First-principles data

- Hg₃SSeTe (space group Imm2, #44): MVS hole effective mass m$_{h}$* harmonically averaged over directions 0.163 m_0
- Ca4AsP11 (space group P1): GGA-PBEsol hole effective mass m$_{h}$* harmonically averaged over directions 0.514 m_0, Hill shear modulus 24.59 GPa, polycrystalline Young's modulus (Hill) 59.56 GPa, Poisson's ratio (Voigt–Reuss–Hill average) 0.211, polycrystalline longitudinal sound velocity 4.862 km s⁻¹
- Ba$_{2}$SnTe$_{3}$ (space group P$\bar{3}$m1): r²SCAN (remark: doubtful) hole effective mass m$_{h}$* harmonically averaged over directions 0.751 m_0
- LiBiW2O8 (space group I-4): r²SCAN (remark: doubtful: two programs disagree under PBEsol) hole effective mass m$_{h}$* harmonically averaged over directions 1.549 m_0
- ordered Sn$_{0.5}$Ge$_{0.5}$Se$_{0.25}$Te$_{0.75}$ (space group R3m): LDA (remark: doubtful) hole effective mass m$_{h}$* harmonically averaged over directions 0.198 m_0
- Sr2YSbO6 (space group C2/m): optB88-vdW (remark: doubtful) hole effective mass m$_{h}$* harmonically averaged over directions 2.453 m_0
- Zn$_{3}$InAlSe$_{6}$ (space group R3): r²SCAN hole effective mass m$_{h}$* harmonically averaged over directions 0.518 m_0
- Ba2Ag5BiS6 (space group C2/m): r²SCAN hole effective mass m$_{h}$* harmonically averaged over directions 1.183 m_0
- Sr$_{4}$Zr$_{3}$PbO$_{12}$ (space group Im$\bar{3}$m): GGA-PBEsol (remark: doubtful) hole effective mass m$_{h}$* harmonically averaged over directions 1.248 m_0
- K2NaInBr4 (space group P2/m): GGA-PBEsol (remark: doubtful) hole effective mass m$_{h}$* harmonically averaged over directions 1.101 m_0
- GaSbO4 (space group C2/m): r²SCAN (remark: doubtful) hole effective mass m$_{h}$* harmonically averaged over directions 6.124 m_0
- RbSr$_{2}$TaO$_{5}$ (space group Immm): mBEEF (remark: doubtful) hole effective mass m$_{h}$* harmonically averaged over directions 3.130 m_0
- Tl$_{2}$SCl$_{6}$ (space group Immm): GGA-PBEsol hole effective mass m$_{h}$* harmonically averaged over directions 1.152 m_0, Hill shear modulus 9.83 GPa, polycrystalline Young's modulus (Hill) 25.33 GPa, Poisson's ratio (Voigt–Reuss–Hill average) 0.288, polycrystalline longitudinal sound velocity 2.607 km s⁻¹
- Ga7P6Sb (space group R3m): r²SCAN+D4 (remark: doubtful: the gap is so narrow that the bands may be inverted) hole effective mass m$_{h}$* harmonically averaged over directions 0.225 m_0
- KNa2SbSeS3 (space group Cm): GGA-PBEsol hole effective mass m$_{h}$* harmonically averaged over directions 1.395 m_0
- NaBaLaI$_{6}$ (space group P3): WC (remark: doubtful) hole effective mass m$_{h}$* harmonically averaged over directions 0.641 m_0